First-principles data

Calculations on Pb2InVO6 (Pmm2) (+2% biaxial strain in the (001) plane, other dimensions held) with rev-vdW-DF2 yield a strain energy Es of 7.368 meV atom⁻¹ and an average in-plane stress (tensile positive) of 4.211 GPa. Calculations on GaAl2InO6 (R3) (+2.25% shear strain between [1-100] and [0001]) with PET-OMat-S (machine-learned potential) yield a strain energy Es of 1.313 meV atom⁻¹ and a shearing stress (τ) of 1.846 GPa. With GFN1-xTB (tight binding), we obtain for Ga3AlN4 (Cm) (+1% biaxial strain in the (100) plane) a strain energy Es of 1.684 meV atom⁻¹ and an average in-plane stress (tensile positive) of 2.066 GPa. Calculations on Ti4C3N (Pm-3m) (+0.8% biaxial strain in the (001) plane) with GFN1-xTB (tight binding) yield a strain energy Es of 2.046 meV atom⁻¹ and an average in-plane stress (tensile positive) of 3.721 GPa. Calculations on antiperovskite Cr3GaN (Pm-3m) (-2.4% biaxial strain in the (001) plane) with SevenNet-0 (machine-learned potential) yield a strain energy Es of 16.92 meV atom⁻¹ and an average in-plane stress (tensile positive) of -10.40 GPa. With EAM (force field), we obtain for Pt2AuAg (P2/m) (+5.4% shear strain between [010] and [001]) a strain energy Es of 7.458 meV atom⁻¹ and a shearing stress (τ) of 2.815 GPa. With PBEsol, we obtain for L12 MgAg3 (+1.5% biaxial strain in the (001) plane) (remark: doubtful) a strain energy Es of 2.769 meV atom⁻¹. With PET-OMat-S+D3(BJ) (machine-learned potential), we obtain for Sn3GeSi2N8 (Pm) (+0.75% biaxial strain in the (010) plane) a strain energy Es of 1.478 meV atom⁻¹ and an average in-plane stress (tensile positive) of 2.257 GPa. With rigid-ion Morse (force field), we obtain for ZrTi3O8 (C222) (+2% uniaxial strain along [001]) a strain energy Es of 3.305 meV atom⁻¹ and a σ_uniaxial (tensile > 0) of 4.345 GPa. With PET-OMat-S (machine-learned potential), we obtain for HfMoN2 (P-3m1) (+3% biaxial strain in the (0001) plane, other dimensions held) a strain energy Es of 30.06 meV atom⁻¹ and an average in-plane stress (tensile positive) of 13.68 GPa. With GFN1-xTB (tight binding), we obtain for cubic boron monophosphide (-4.5% biaxial strain in the (111) plane, other dimensions held) a strain energy Es of 73.18 meV atom⁻¹ and an average in-plane stress (tensile positive) of -24.11 GPa. Calculations on cubic caesium lead chloride (Pm-3m) (-0.8% biaxial strain in the (111) plane) with PBE yield a strain energy Es of 0.328 meV atom⁻¹ and an average in-plane stress (tensile positive) of -0.182 GPa. With PBEsol, we obtain for Au3Ag3Sn2 (Pm) (+1.5% shear strain between [001] and [010]) a strain energy Es of 0.020 meV atom⁻¹ and a shearing stress (τ) of 0.015 GPa. Calculations on Al3GaN4 (P3m1) (+3% shear strain between [1-100] and [0001]) with PET-MAD-S 1.6+D3(BJ) (machine-learned potential) yield a strain energy Es of 3.347 meV atom⁻¹ and a shearing stress (τ) of 3.352 GPa. Calculations on TiGe3O8 (C2/m) (-1% biaxial strain in the (010) plane) with rigid-ion Morse (force field) yield a strain energy Es of 2.993 meV atom⁻¹ and an average in-plane stress (tensile positive) of -5.057 GPa. Calculations on In3Ga2AlP6 (P3m1) (+2.4% biaxial strain in the (0001) plane, other dimensions held) with PET-MAD-S 1.6+D3(BJ) (machine-learned potential) yield a strain energy Es of 13.61 meV atom⁻¹ and an average in-plane stress (tensile positive) of 3.839 GPa. Calculations on Si2GeO6 (C222) (+2% biaxial strain in the (010) plane) with PBE+D3(BJ) yield a strain energy Es of 6.194 meV atom⁻¹ and an average in-plane stress (tensile positive) of 3.415 GPa. With CHGNet 0.3.0 (machine-learned potential), we obtain for RhPt (P4/mmm) (-0.8% biaxial strain in the (110) plane) a strain energy Es of 0.889 meV atom⁻¹ and an average in-plane stress (tensile positive) of -1.166 GPa. With PBEsol, we obtain for AgCu2Ga (P4/mmm) (+1% biaxial strain in the (001) plane) (remark: doubtful) a strain energy Es of 0.710 meV atom⁻¹. Calculations on Ni3Ag3Sn2 (Pmm2) (+0.8% uniaxial strain along [001]) with MACE-MPA-0 (machine-learned potential) yield a strain energy Es of 0.117 meV atom⁻¹ and a σ_uniaxial (tensile > 0) of 0.286 GPa. With SevenNet-l3i5 (machine-learned potential), we obtain for AgAuNi4Sn4 (Pm) (+2.4% uniaxial strain along [010]) a strain energy Es of 1.937 meV atom⁻¹ and a σ_uniaxial (tensile > 0) of 1.559 GPa. Calculations on In2Ga3Sb5 (R3m) (+2% biaxial strain in the (0001) plane, other dimensions held) with PBE yield a strain energy Es of 7.203 meV atom⁻¹ and an average in-plane stress (tensile positive) of 1.771 GPa. Calculations on MgCdSn2O6 (R3) (-1% uniaxial strain along [1-100]) with MACE-MPA-0 (machine-learned potential) yield a strain energy Es of 0.744 meV atom⁻¹ and a σ_uniaxial (tensile > 0) of -1.909 GPa. With CHGNet 0.3.0 (machine-learned potential), we obtain for CuIn2SnO6 (P-6m2) (-1% biaxial strain in the (0001) plane) a strain energy Es of 1.916 meV atom⁻¹ and an average in-plane stress (tensile positive) of -2.341 GPa. Calculations on LaFe4P12 (Im-3) (-2.4% uniaxial strain along [111], other dimensions held) with PET-OMAD-S (machine-learned potential) yield a strain energy Es of 7.814 meV atom⁻¹ and a σ_uniaxial (tensile > 0) of -7.789 GPa. Calculations on diantimony tritelluride (Pnma) (+2% biaxial strain in the (100) plane) with PBE+D3(BJ) yield a strain energy Es of 4.913 meV atom⁻¹ and an average in-plane stress (tensile positive) of 1.222 GPa. With PET-OMat-S (machine-learned potential), we obtain for HfW2TiO8 (Pmmm) (-1.6% biaxial strain in the (010) plane) (remark: doubtful: it relaxed to a cell whose proportions differ from the given one's by over 8%) a strain energy Es of 11.07 meV atom⁻¹ and an average in-plane stress (tensile positive) of -9.553 GPa. With PET-MAD-S 1.6 (machine-learned potential), we obtain for an ultrathin sheet of W2MoS3Se3 (+3.6% uniaxial strain in its plane, at right angles to a shortest lattice vector, other dimensions held) a strain energy Es of 15.45 meV atom⁻¹ and a σ2D (uniaxial, tensile positive) of 4.291 N/m. Calculations on HfZrTi2Se8 (C222) (-2.25% biaxial strain in the (010) plane) with PET-OMat-S+D3(BJ) (machine-learned potential) yield a strain energy Es of 16.32 meV atom⁻¹ and an average in-plane stress (tensile positive) of -5.257 GPa. Calculations on Nb2Se3 (P21/m) (-1.5% biaxial strain in the (001) plane) with SevenNet-0 (machine-learned potential) yield a strain energy Es of 3.442 meV atom⁻¹ and an average in-plane stress (tensile positive) of -1.802 GPa. With PET-MAD-S 1.6+D3(BJ) (machine-learned potential), we obtain for CdZn2O3 (I-4m2) (+0.75% biaxial strain in the (001) plane) a strain energy Es of 0.239 meV atom⁻¹ and an average in-plane stress (tensile positive) of 0.411 GPa. Calculations on Pt7PdGeSi7 (Pm) (+3% biaxial strain in the (001) plane) with PET-MAD-S 1.6 (machine-learned potential) yield a strain energy Es of 17.39 meV atom⁻¹ and an average in-plane stress (tensile positive) of 5.632 GPa.